Relaxed structures from a DFT study of the etch step (*Ge)2GeF2 + F(g) → (*Ge)GeF3 + *Ge• (F• breaking the Ge-Ge back bond; once the site has reacted with 1 HF) on Ge(100)-(2×1), with one H on each dimer atom

They can include metastable forms and reference structures, such as a clean host or a free molecule. Learned potentials proposed many of the starting structures, and made any amorphous part.

A slab (FGe56H23), relaxed in r2SCAN+rVV10 with the first 32 atoms held:
80
Lattice="11.3135 0 0 0 11.3135 0 0 0 22.5" pbc="T T F"
H 3.677 0.849 6.007
H 9.331 0.846 6
H 4.808 1.98 6.007
H 10.467 1.982 6
H 0.846 3.674 6
H 6.505 3.677 6.007
H 1.982 4.811 6
H 7.637 4.808 6.007
H 3.674 6.503 6
H 9.334 6.505 6.007
H 4.811 7.639 6
H 10.465 7.637 6.007
H 0.849 9.334 6.007
H 6.503 9.331 6
H 1.98 10.465 6.007
H 7.639 10.467 6
Ge 2.828 0 6.937
Ge 8.485 0 6.937
Ge 0 2.828 6.937
Ge 5.657 2.828 6.937
Ge 2.828 5.657 6.937
Ge 8.485 5.657 6.937
Ge 0 8.485 6.937
Ge 5.657 8.485 6.937
Ge 1.414 1.414 8.352
Ge 7.071 1.414 8.352
Ge 4.243 4.243 8.352
Ge 9.899 4.243 8.352
Ge 1.414 7.071 8.352
Ge 7.071 7.071 8.352
Ge 4.243 9.899 8.352
Ge 9.899 9.899 8.352
Ge 11.292 0.022 9.758
Ge 8.508 2.805 9.759
Ge 2.807 2.851 9.757
Ge 0.019 5.635 9.756
Ge 5.635 5.678 9.758
Ge 2.85 8.462 9.758
Ge 8.463 8.506 9.757
Ge 5.678 11.294 9.756
Ge 4.243 1.416 11.085
Ge 7.071 4.242 11.085
Ge 9.897 7.07 11.085
Ge 1.414 9.898 11.083
Ge 1.411 4.242 11.248
Ge 7.071 9.902 11.248
Ge 9.901 1.413 11.256
Ge 4.243 7.07 11.254
Ge 2.83 -0.001 12.444
Ge 0 8.483 12.445
Ge 5.659 2.828 12.451
Ge 8.485 5.654 12.451
Ge 0.006 2.827 12.713
Ge 2.819 5.658 12.707
Ge 5.655 8.494 12.707
Ge 8.487 11.307 12.713
Ge 1.498 1.327 14.002
Ge 6.991 1.486 14.004
Ge 4.294 4.149 14.002
Ge 9.827 4.323 14.005
Ge 7.164 7.019 14.001
Ge 1.331 7.154 14.004
Ge 9.986 9.815 14.003
Ge 4.159 9.982 14.003
Ge 6.21 5.103 15.194
Ge 5.127 0.526 15.267
Ge 3.356 2.284 15.273
Ge 7.98 3.332 15.263
Ge 10.787 6.186 15.269
Ge 9.028 7.957 15.272
Ge 2.3 9.013 15.265
Ge 0.535 10.778 15.261
H 5.505 0.147 16.708
H 2.974 2.669 16.71
H 8.326 2.987 16.719
H 11.166 5.808 16.709
H 8.643 8.338 16.709
H 2.678 8.635 16.705
H 0.154 11.158 16.702
F 5.782 5.529 16.848

A slab (F2Ge56H24), relaxed in r2SCAN+rVV10 with the first 32 atoms held:
82
Lattice="11.3135 0 0 0 11.3135 0 0 0 22.5" pbc="T T F"
H 3.677 0.849 6.007
H 9.331 0.846 6
H 4.808 1.98 6.007
H 10.467 1.982 6
H 0.846 3.674 6
H 6.505 3.677 6.007
H 1.982 4.811 6
H 7.637 4.808 6.007
H 3.674 6.503 6
H 9.334 6.505 6.007
H 4.811 7.639 6
H 10.465 7.637 6.007
H 0.849 9.334 6.007
H 6.503 9.331 6
H 1.98 10.465 6.007
H 7.639 10.467 6
Ge 2.828 0 6.937
Ge 8.485 0 6.937
Ge 0 2.828 6.937
Ge 5.657 2.828 6.937
Ge 2.828 5.657 6.937
Ge 8.485 5.657 6.937
Ge 0 8.485 6.937
Ge 5.657 8.485 6.937
Ge 1.414 1.414 8.352
Ge 7.071 1.414 8.352
Ge 4.243 4.243 8.352
Ge 9.899 4.243 8.352
Ge 1.414 7.071 8.352
Ge 7.071 7.071 8.352
Ge 4.243 9.899 8.352
Ge 9.899 9.899 8.352
Ge 11.291 0.022 9.759
Ge 2.827 2.842 9.759
Ge 8.513 2.801 9.762
Ge 0.005 5.642 9.754
Ge 5.629 5.684 9.759
Ge 2.849 8.465 9.759
Ge 8.47 8.487 9.759
Ge 5.672 11.309 9.754
Ge 4.268 1.433 11.126
Ge 7.068 4.245 11.077
Ge 9.881 7.045 11.126
Ge 1.413 9.9 11.085
Ge 1.412 4.243 11.204
Ge 7.07 9.902 11.204
Ge 9.903 1.41 11.263
Ge 4.239 7.073 11.259
Ge 11.312 8.48 12.45
Ge 2.833 0.001 12.45
Ge 5.706 2.859 12.504
Ge 8.454 5.608 12.504
Ge 0.031 2.847 12.683
Ge 2.782 5.656 12.679
Ge 5.657 8.531 12.679
Ge 8.466 11.283 12.683
Ge 1.49 1.332 13.993
Ge 7.021 1.457 14.017
Ge 4.229 4.131 13.98
Ge 9.856 4.293 14.017
Ge 7.181 7.085 13.979
Ge 1.331 7.159 14.011
Ge 9.981 9.823 13.993
Ge 4.154 9.982 14.011
Ge 5.578 5.736 15.221
Ge 0.532 10.781 15.247
Ge 5.133 0.522 15.272
Ge 3.346 2.265 15.286
Ge 10.791 6.18 15.272
Ge 9.047 7.967 15.286
Ge 2.296 9.017 15.275
Ge 8.596 2.717 15.383
H 9.627 1.688 15.876
F 4.417 6.896 15.858
H 7.948 3.366 16.601
H 5.504 0.145 16.715
H 2.97 2.673 16.717
F 6.215 5.099 16.715
H 11.167 5.809 16.715
H 8.641 8.344 16.717
H 2.631 8.682 16.731
H 0.143 11.171 16.683

A slab (F2Ge56H24), relaxed in r2SCAN+rVV10 with the first 32 atoms held:
82
Lattice="11.3135 0 0 0 11.3135 0 0 0 25" pbc="T T F"
H 3.677 0.849 6.007
H 9.331 0.846 6
H 4.808 1.98 6.007
H 10.467 1.982 6
H 0.846 3.674 6
H 6.505 3.677 6.007
H 1.982 4.811 6
H 7.637 4.808 6.007
H 3.674 6.503 6
H 9.334 6.505 6.007
H 4.811 7.639 6
H 10.465 7.637 6.007
H 0.849 9.334 6.007
H 6.503 9.331 6
H 1.98 10.465 6.007
H 7.639 10.467 6
Ge 2.828 0 6.937
Ge 8.485 0 6.937
Ge 0 2.828 6.937
Ge 5.657 2.828 6.937
Ge 2.828 5.657 6.937
Ge 8.485 5.657 6.937
Ge 0 8.485 6.937
Ge 5.657 8.485 6.937
Ge 1.414 1.414 8.352
Ge 7.071 1.414 8.352
Ge 4.243 4.243 8.352
Ge 9.899 4.243 8.352
Ge 1.414 7.071 8.352
Ge 7.071 7.071 8.352
Ge 4.243 9.899 8.352
Ge 9.899 9.899 8.352
Ge 11.291 0.022 9.758
Ge 2.827 2.843 9.758
Ge 8.513 2.801 9.762
Ge 0.005 5.642 9.754
Ge 5.629 5.684 9.758
Ge 2.849 8.465 9.759
Ge 8.47 8.487 9.759
Ge 5.672 11.309 9.754
Ge 4.268 1.433 11.125
Ge 7.068 4.245 11.076
Ge 9.881 7.045 11.125
Ge 1.414 9.9 11.085
Ge 1.412 4.243 11.204
Ge 7.07 9.902 11.204
Ge 9.903 1.41 11.262
Ge 4.24 7.073 11.259
Ge 2.833 0.002 12.449
Ge 11.312 8.481 12.449
Ge 5.705 2.859 12.503
Ge 8.454 5.608 12.502
Ge 0.031 2.847 12.682
Ge 2.783 5.656 12.679
Ge 5.657 8.531 12.679
Ge 8.467 11.283 12.682
Ge 1.491 1.332 13.992
Ge 7.021 1.457 14.015
Ge 4.229 4.13 13.979
Ge 9.857 4.293 14.015
Ge 7.183 7.085 13.978
Ge 1.331 7.16 14.01
Ge 9.981 9.823 13.992
Ge 4.153 9.983 14.01
Ge 5.575 5.74 15.219
Ge 0.531 10.783 15.246
Ge 5.134 0.522 15.271
Ge 3.346 2.265 15.285
Ge 10.792 6.18 15.271
Ge 9.048 7.968 15.285
Ge 2.296 9.018 15.274
Ge 8.588 2.727 15.382
F 4.408 6.905 15.836
H 9.612 1.704 15.899
H 7.925 3.39 16.585
H 5.504 0.147 16.714
H 2.97 2.671 16.717
F 6.197 5.118 16.725
H 11.167 5.811 16.714
H 8.642 8.343 16.717
H 2.63 8.685 16.73
H 0.141 11.172 16.681

A slab (F3Ge56H24), relaxed in r2SCAN+rVV10 with the first 32 atoms held:
83
Lattice="11.3135 0 0 0 11.3135 0 0 0 25" pbc="T T F"
H 3.677 0.849 6.007
H 9.331 0.846 6
H 4.808 1.98 6.007
H 10.467 1.982 6
H 0.846 3.674 6
H 6.505 3.677 6.007
H 1.982 4.811 6
H 7.637 4.808 6.007
H 3.674 6.503 6
H 9.334 6.505 6.007
H 4.811 7.639 6
H 10.465 7.637 6.007
H 0.849 9.334 6.007
H 6.503 9.331 6
H 1.98 10.465 6.007
H 7.639 10.467 6
Ge 2.828 0 6.937
Ge 8.485 0 6.937
Ge 0 2.828 6.937
Ge 5.657 2.828 6.937
Ge 2.828 5.657 6.937
Ge 8.485 5.657 6.937
Ge 0 8.485 6.937
Ge 5.657 8.485 6.937
Ge 1.414 1.414 8.352
Ge 7.071 1.414 8.352
Ge 4.243 4.243 8.352
Ge 9.899 4.243 8.352
Ge 1.414 7.071 8.352
Ge 7.071 7.071 8.352
Ge 4.243 9.899 8.352
Ge 9.899 9.899 8.352
Ge 5.675 0.003 9.762
Ge 11.292 0.025 9.752
Ge 2.831 2.832 9.757
Ge 8.513 2.79 9.769
Ge 0.01 5.638 9.751
Ge 5.648 5.669 9.751
Ge 2.853 8.458 9.753
Ge 8.468 8.489 9.755
Ge 7.033 4.211 11.116
Ge 9.877 7.038 11.127
Ge 1.415 9.898 11.081
Ge 4.276 1.46 11.168
Ge 1.423 4.235 11.209
Ge 4.261 7.065 11.242
Ge 7.071 9.909 11.216
Ge 9.92 1.416 11.276
Ge 11.3 8.489 12.429
Ge 2.847 11.295 12.447
Ge 8.469 5.571 12.495
Ge 5.605 2.94 12.599
Ge 0.058 2.841 12.709
Ge 2.798 5.666 12.65
Ge 5.67 8.507 12.674
Ge 8.474 11.297 12.678
Ge 1.516 1.3 14.002
Ge 7.001 1.495 14.006
Ge 9.872 4.282 14.035
Ge 7.193 7.044 13.951
Ge 1.318 7.156 13.995
Ge 9.972 9.811 14.003
Ge 4.162 9.945 14.003
Ge 3.842 4.354 14.513
Ge 0.538 10.758 15.246
Ge 5.185 0.449 15.271
Ge 10.802 6.179 15.28
Ge 9.035 7.94 15.276
Ge 2.299 8.993 15.275
Ge 3.363 2.117 15.394
Ge 8.583 2.722 15.396
Ge 5.602 5.854 15.363
F 2.519 5.02 15.61
H 9.589 1.688 15.923
F 4.7 7.213 16.021
H 7.913 3.4 16.585
H 5.579 0.039 16.697
H 11.183 5.829 16.722
H 8.603 8.335 16.694
H 2.623 8.645 16.727
H 0.149 11.159 16.678
H 2.912 2.33 16.847
F 6.368 5.254 16.812
